Computed values

## clean TiN(100), reaction Ru(tmm)(CO)3 → Ru(tmm)(CO)2* + CO* (Ru(tmm)(CO)3 = tricarbonyl(trimethylenemethane)ruthenium) at a full inhibitor layer of 1-hexyne (bound by BuCCH → C6H9* + ½ H2; 5.6 per nm²), less one molecule per cell,, lateral cell area 1.78 nm², under 10 Pa of gas
transition-state theory on rev-vdW-DF2//r2SCAN+rVV10 results
remark: not checked against measurements; a higher saddle may lie on the way; no saddle was found; the products lie above the transition state; with estimated vibrations
log10 of the site-normalized forward reaction rate in s⁻¹ at 250 °C, treating the reaction as irreversible: -2.8

## pristine W(110), reaction Mo(CO)6 → Mo(CO)5* + CO* at a full inhibitor layer of CF3COOH (bound by CF3COOH → C2OF3* + O* + ½ H2; 3.4 per nm²), lateral cell area 1.48 nm², under 10 Pa of gas
transition-state theory on r2SCAN+rVV10 results
remark: not checked against measurements; a higher saddle may lie on the way; the inhibitors move aside, over an unknown barrier; with estimated vibrations
log10 of the site-normalized forward reaction rate in s⁻¹ at 250 °C, treating the reaction as irreversible: 4.1

## amorphous WO3 with 4.1 OH per nm² (a model of tungsten's native oxide), reaction Hf(NMe2)4 → HfC8H24N4(H2)* (in which the surface's O-H bond parts, with what it took from the surface in brackets; Hf(NMe2)4 = tetrakis(dimethylamido)hafnium), 1.46 nm² cell, gas at 10 Pa
transition-state theory on rev-vdW-DF2//r2SCAN+rVV10 results
remark: this method missed its lab check on sticking probabilities; no saddle was found; one patch of a glass that a learned potential made
log10 of the site-normalized forward reaction rate in s⁻¹ at 250 °C, treating the reaction as irreversible: 4.1

## methylated amorphous SiO2 (a model of SiOCH), with 2.8 Si-CH3 and 1.4 OH per nm², reaction O-H* + IiPr → O* and (IiPr·H)* (IiPr = 1,3-diisopropylimidazol-2-ylidene), 1.45 nm² cell, gas at 10 Pa
transition-state theory on r2SCAN+rVV10 results
remark: this method missed its lab check on sticking probabilities; no saddle was found; one patch of a glass that a learned potential made; the slab may have a lower form
log10 of the site-normalized forward reaction rate in s⁻¹ at 250 °C, treating the reaction as irreversible: 4.3

## amorphous MoO3, OH coverage 4.1 nm⁻² (native MoOx model), reaction aniline → C6H7N(H)* (in which the surface's O-H bond parts, with what it took from the surface in brackets), lateral cell area 1.46 nm², under 10 Pa of gas
transition-state theory on rev-vdW-DF2//r2SCAN+rVV10 results
remark: this method missed its lab check on sticking probabilities; an electron probably moves on adsorption; no saddle was found; one patch of a glass that a learned potential made; the adsorbed molecule is an ion
log10 of the site-normalized forward reaction rate in s⁻¹ at 250 °C, treating the reaction as irreversible: 4.4

## pristine Mo(110), reaction MoOF4 → MoOF3* + F* at a full inhibitor layer of aniline (bound by aniline → C6H6N* + ½ H2; 2.6 per nm²), less one molecule per cell,, lateral cell area 1.54 nm², under 10 Pa of gas
transition-state theory on optB88-vdW//r2SCAN+rVV10 results
remark: not checked against measurements; from a constrained structure, not a true saddle; with estimated vibrations
log10 of the site-normalized forward reaction rate in s⁻¹ at 400 °C, treating the reaction as irreversible: 4.2

## a-Si3N4 with 4.3 NH2/nm² and 4.3 NH/nm², reaction Hhfac → C5HO2F6* + H* (Hhfac = hexafluoroacetylacetone (enol)), lateral cell area 1.16 nm², under 10 Pa of gas
transition-state theory on ωB97M-V//r2SCAN+rVV10 results
remark: r2SCAN+rVV10 missed its lab check on sticking probabilities; its edge-sharing tetrahedra may be unusually reactive; no saddle was found; one patch of a glass that a learned potential made; the slab has a lower form
log10 of the site-normalized forward reaction rate in s⁻¹ at 250 °C, treating the reaction as irreversible: 4.2

## amorphous Ta2O5 with 4.7 OH/nm², reaction BuPO3H2 → PC4H10O3* + H* (BuPO3H2 = butylphosphonic acid), lateral cell area 1.27 nm², under 10 Pa of gas
transition-state theory on rev-vdW-DF2//r2SCAN+rVV10 results
remark: this method missed its lab check on sticking probabilities; a higher saddle may lie on the way; no saddle was found; one patch of a glass that a learned potential made; the slab has a lower form
log10 of the site-normalized forward reaction rate in s⁻¹ at 250 °C, treating the reaction as irreversible: 4.3